First-principles data

MnHfAs₂ (P-3m1, #164), P_As defect (next to 3 Hf and 3 Mn), 1/16 substitution
functional: r2SCAN
density of states within about 0.4 eV of the Fermi energy: 0.329 states/eV per atom
spin polarization ratio near the Fermi energy: 0.73 %
total magnetic moment per cell: 32.76 μB
maximum site-projected spin moment: 4.115 μB

beta1-Ni₃Si, Cd_Ni defect, 1/24 substitution
functional: r2SCAN-L
density of states within about 0.4 eV of the Fermi energy: 0.518 states/eV per atom

Ca₃AuIn₃Ge₂ (P31m, #157)
functional: rev-vdW-DF2
density of states within about 0.4 eV of the Fermi energy: 0.237 states/eV per atom

NbFe₂ (Fd-3m, #227), neutral Nb_Fe defect, simulation box of 24 atoms
functional: BEEF-vdW
density of states within about 0.4 eV of the Fermi energy: 1.333 states/eV per atom
spin polarization ratio near the Fermi energy: -3.70 %
total magnetic moment per cell: 21.2 μB
maximum site-projected spin moment: 1.755 μB